DFT results

r²SCAN+SOC run on HfZrCu₂Sn₄ [P4mm, No. 99] finished: density of electronic states g(E) within roughly 0.4 eV on either side of the Fermi level = 0.396 states/eV per atom
MS1 run on TiMoAl₄, thin (001)-oriented layer, about 12 Å thick ({001} on the underlying tetragonal axes), with Ni for the outermost Ti finished: work function = 4.19 eV